Calculated properties

When C$_{6}$H$_{6}$N$_{2}$OSe$_{2}$ [P2$_{1}$] (lattice fixed to that of C$_{6}$H$_{6}$N$_{2}$OS$_{2}$) is calculated with AK13, the directionally averaged hole effective mass (harmonic mean) is 2.993 m_0. When Pb$_{2}$ZnWO$_{6}$ [Fm$\bar{3}$m] is calculated with r²SCAN (remark: doubtful), the directionally averaged hole effective mass (harmonic mean) is 0.542 m_0. We ran GLLB-SC on Sr$_{2}$Ca$_{2}$SiGe [Imma] (ε$_{biax}$ = -1.5% in the (001) plane) and found that its directionally averaged hole effective mass (harmonic mean) is 0.460 m_0. When InAlS$_{3}$ [R3c] is calculated with WC, the directionally averaged hole effective mass (harmonic mean) is 0.656 m_0. We ran r²SCAN on Sn$_{4}$H$_{8}$N$_{2}$S$_{2}$ [C2/c] (ε$_{biax}$ = -2% in the (001) plane) and found that its directionally averaged hole effective mass (harmonic mean) is 2.220 m_0. When SnSi4O9 [C2] (at 4.5 GPa) is calculated with PBEsol, the directionally averaged hole effective mass (harmonic mean) is 2.574 m_0. When In$_{2}$AlGaSe$_{6}$ [R3m] is calculated with rev-vdW-DF2, the directionally averaged hole effective mass (harmonic mean) is 0.691 m_0. We ran MGGAC on Ag3LaGa2O6 [C2/m] (+2% uniaxial strain along [100]) and found that its directionally averaged hole effective mass (harmonic mean) is 1.342 m_0.